First-principles data

crystal, space group, system, theory, remark, result
"ZrO2:In (Pca2₁, 6.25% cation-site substitution, 1.56% of O sites vacant for charge balance)", -, "(111) film at -2% biaxial strain, one quasi-random Zr30In2O63 cell, single domain, axis 1 the long one and 3 along the polarization as counted from fluorite", DFT-LDA, not checked against measurements, piezoelectric modulus e33 -2.12 C/m2; piezoelectric modulus e31 -0.73 C/m2; piezoelectric modulus e32 -1.71 C/m2; piezoelectric modulus e15 0.01 C/m2; piezoelectric modulus e24 0.82 C/m2
m-hafnia, -, "Ag(i), charge +1, atom: Ag with 6 O at 2.13 to 2.64 Å and 3 Hf at 2.57 to 2.84 Å, part of the defect", HSE06 ΔSCF on r²SCAN geometries, "such values missed their lab check, which had only other elements", Ag 3d core-level binding energy shift relative to substitutional Ag on the Hf site in charge state -3 3.60 eV
Rh2Si, Pnma, N substituting for Si in an off-center position, LAK + defect scattering theory, not checked against measurements, direction-averaged residual resistivity per atomic percent in the dilute limit 56.9 μΩ cm per at.%
"methylated amorphous SiO2 (a model of SiOCH), with 2.8 Si-CH3 and 1.4 OH per nm²", -, "reaction CF3C2H4SH → C3H4F3S* + H* (by S-H scission, opening one of the surface's Si-O bonds), 1.45 nm² cell", HSE06-D3(BJ)//r²SCAN+rVV10, r2SCAN+rVV10 missed its lab check on barriers; one patch of a glass that a learned potential made; the slab may have a lower form, activation barrier relative to the adsorbed state 1.48 eV; ETS relative to the separated reactants 0.74 eV
Al5Mo, R-3c, r2SCAN structure, HSE06 + Boltzmann transport with a constant mean free path, the same calculation in r2SCAN missed its lab check, "295 K ordinary Hall coeff. (low field, B along a, − for electrons, + for holes) -4.25 ×10⁻¹⁰ m³/C; RH (ordinary, B → 0, B ∥ c, T = 295 K, negative if electron-like) -3.97 ×10⁻¹⁰ m³/C; directionally averaged low-field Hall coefficient R0 at T = 295 K -4.16 ×10⁻¹⁰ m³/C"
nitrogen vacancy (V_N) in the vicinity of the Si2N2O/Si(001) interface, -, "0.7 Å into the amorphous Si2N2O from interface 2, at a site bonded to 3 Si", r2SCAN meta-GGA, one site in one model; one charge is only metastable; the defect moves or rebonds away from this site; the same calculation in HSE06 missed its lab check, "Et − Ev (+1/0), Si 0.92 eV; Et − Ev (+1/-1), Si 0.85 eV; Et − Ev (0/-1), Si 0.78 eV"
non-crystalline In–Ga–Zn oxide with [In]:[Ga]:[Zn] = 3:1:1, -, "O atom (neighbours In at 2.10 Å (which has 4 O), In at 2.24 Å (6 O), In at 2.42 Å (6 O), In at 2.50 Å (6 O); 3.35 Å from the defect) at an O vacancy (charge +1; the missing O was bonded to 4 In; nearest metals In at 2.1 Å, In at 2.2 Å, In at 2.6 Å, In at 2.6 Å and In at 3.7 Å)", HSE06 on r²SCAN geometries, a learned potential made the glass; it may ionize in a larger cell; this form is never the stable one in HSE06, s-orbital spin population in the atom's PAW sphere 0.005 electrons; on-site p spin magnetisation within the PAW radius 0.050 electrons
the fourth intermediate in the aqueous cleavage of the Si-N bond of SiF3-N(SiH3)2 (a cluster model of silicon nitride) by HCl, -, "3 further explicit waters, etchant at 1 mol/L, its parts already together, associative path; at this point: adduct", B3LYP-D4/C-PCM, -, length of the Si–N bond to the leaving group 2.010 Å
GaN(0001) with three Cl for every four top Ga atoms and adsorbed AlCl3, -, "coverage 0.95 per nm², intact", r²SCAN+rVV10, the slab has an unscreened polarization field, shortest Al_ads–Cl_surf bond distance 2.54 Å; largest change in Al-Cl bond length on adsorption 0.028 Å
a-InGaZnO4 model prepared by cooling at 3 K/ps, -, "O atom (bonded to 1 In, 1 Ga and 1 Zn; 3.38 Å from the defect) at interstitial H (charge -1; as a hydroxyl; nearest metals Ga at 2.4 Å, Zn at 2.5 Å, Zn at 2.9 Å, Zn at 2.9 Å and Ga at 3.1 Å)", LAK on r²SCAN geometries, "such values missed their lab check; a learned potential made the glass; metals trap two of the electrons, and in HSE06 such forms are almost never as stable as charge +1", ¹⁷O quadrupole coupling constant (C_Q) 4.26 MHz
reaction MoO2(acac)2* → MoO(acac)2* + O* on Mo(110) precovered with 9.1 H per nm², -, "1.75 nm² cell, acac: acetylacetonate", harmonic transition-state theory on optB88-vdW//rev-vdW-DF2, "the same calculation in rev-vdW-DF2 missed its lab check on clean surfaces' barriers; the barrier may be too high, as the path starts above the reactants' lowest state; only an estimate, as no saddle converged; may be too fast, as any rise to the separated fragments isn't counted", "log₁₀ of the forward rate constant kf (s⁻¹) at 200 °C 6.2; log₁₀ of the forward rate constant kf (s⁻¹) at 300 °C 7.3; log₁₀ of the forward rate constant kf (s⁻¹) at 400 °C 8.1; log10 of the reactive sticking coefficient at 300 °C, neglecting site blocking by the layer 0.0"
(110) surface of silicon with every outermost atom terminated by a single hydrogen atom, -, "etch step (*Si)(*SiH)SiF2 + HF(g) → (*Si)SiF3 + *SiH2 (HF breaking the Si-Si chain bond; once the site has reacted with 1 HF), 1.25 nm² cell", RPBE//r²SCAN+rVV10, r2SCAN+rVV10 missed its lab check on barriers, "Ea (from the adsorbed state) 1.41 eV; TS energy relative to isolated reactants 1.31 eV; Ea,rev 1.43 eV"
amorphous Si3N4 with 4.3 NH2 and 4.3 NH per nm², -, "reaction RuO4 → RuO4* (in which the surface's Si-N bond parts) at a full inhibitor layer of octylphosphonic acid (bound by OctPO3H2 + NH2* → PC8H18O3* + NH3; 4.3 per nm²), 1.16 nm² cell, gas at 10 Pa", transition-state theory on HSE06-D3(BJ)//r²SCAN+rVV10, "not checked against measurements; from a constrained structure, not a true saddle; its edge-sharing tetrahedra may be unusually reactive; one patch of a glass that a learned potential made; the final products' energy is unknown; the slab has a lower form; with estimated vibrations", "log10 of the net rate per site in s⁻¹ at 150 °C, for this reaction in the absence of competing ones -56.7; log10 of the net rate per site in s⁻¹ at 250 °C, for this reaction in the absence of competing ones -45.7; log10 of the net rate per site in s⁻¹ at 350 °C, for this reaction in the absence of competing ones -38.2"
diffusion of the Si self-interstitial along the Σ11 (113)[1-10] symmetric tilt grain boundary in fluorite CoSi2, -, -, RPBE, "not checked against measurements; the defect's lowest form includes an antisite, and might come apart", segregation energy of the defect from the CoSi2 lattice interior (negative = trapped at the boundary) -0.36 eV
non-crystalline In–Ga–Zn oxide with [In]:[Ga]:[Zn] = 2:1:1, -, "O atom (neighbours Zn at 1.93 Å (which has 4 O), In at 2.09 Å (6 O), In at 2.13 Å (5 O); 2.47 Å from the defect) at interstitial H (charge -1; as H on metal; nearest metals In at 1.8 Å, In at 2.3 Å, Zn at 2.4 Å, Zn at 3.0 Å and Zn at 3.1 Å)", LAK ΔSCF on r²SCAN geometries, "not checked against measurements; a learned potential made the glass; usually not the lowest form at this charge; without the cell's charged background, about 0.2 eV higher per unit of positive charge", O 1s XPS binding energy shift vs. the mean over O atoms in the defect-free film -0.71 eV
an isolated pair of neutral H and Ag atoms, -, "lowest electronic state found, head-on collision, by centre-of-mass energy", scalar-relativistic Hartree-Fock, not checked against measurements, turning-point distance for a collision energy of 1 eV 1.216 Å; turning-point distance for a collision energy of 3 eV 1.104 Å; turning-point distance for a collision energy of 10 eV 0.912 Å; turning-point distance for a collision energy of 30 eV 0.713 Å; turning-point distance for a collision energy of 100 eV 0.510 Å; turning-point distance for a collision energy of 300 eV 0.3472 Å